Calculated properties

## Sc2AsTe [R-3m], +3% strain along [11-20], no Poisson relaxation
DFT-LDA results
density of states within about 0.2 eV of the Fermi level: 0.473 states/eV per atom
mean Fermi velocity: 4.618 10⁵ m/s
energy relative to the unstrained cell: 8.897 meV/atom
uniaxial stress, positive in tension: 4.233 GPa

## Pd8Ru [I4/mmm]
PBEsol+SOC results
density of states within about 0.2 eV of the Fermi level: 1.541 states/eV per atom
largest spin moment on one atom: 1.636 μB
largest orbital moment on one atom, in size: 0.043 μB

## TiTaMoIr [F-43m]
HSE06 hybrid DFT results
bulk modulus: 260 GPa

## Nb2Mg3O8 [C2/m]
DFT (PBEsol) results
remark: without LO-TO splitting
top optical phonon: 844 cm-1

## ordered Ba1.5Sr0.5GeO3 [P-3m1], (10-10) plane strained biaxially by +1%
optB86b-vdW results
theoretical smallest direct gap: 2.260 eV

## Ni2CuIn5 [Imm2]
SevenNet-l3i5 (machine-learned potential) results
energy of formation: 0.0 eV/atom

## AuAgCo4Zr6 [I4/mmm], ε_[001] = -0.5%, uniaxial
DFT (PBEsol) results
volume: 17 Å³/atom

## MnCuO2 [P-1]
DFT (PBEsol) results
mean electron mass: 0.83 m_e

## AlCo4Mn2Si [R-3m]
DFT (PBEsol) results
energy of formation: -0.4 eV/atom

## Hf2NbSe2Te4 [P3m1], in the unit cell of NbMo2Se2Te4
r2SCAN+rVV10 results
density of states within about 0.2 eV of the Fermi level: 0.767 states/eV per atom

## Ni3Pt5Si4 [C2]
DFT (PBEsol) results
volume: 14 Å³/atom

## GaCu2Ni3 [Cmmm], ε_[001] = +3%, uniaxial
MACE-MPA-0 (machine-learned potential) results
volume: 12 Å³/atom

## Co4MoHf5 [P4/mmm]
DFT (PBEsol) results
volume: 16 Å³/atom

## SnSeTe [P3m1], in the unit cell of PtSeTe
r2SCAN+rVV10 results
density of states within about 0.2 eV of the Fermi level: 0.362 states/eV per atom
mean Fermi velocity: 8.427 10⁵ m/s

## Hf2Zr2Al3 [P6/mmm]
MACE-MPA-0 (machine-learned potential) results
volume: 19 Å³/atom

## SnCo2 [P63/mmc]
DFT (PBEsol) results
density of states within about 0.2 eV of the Fermi level: 1.606 states/eV per atom
spin polarisation near the Fermi level: -57.53 %
largest spin moment on one atom: 0.886 μB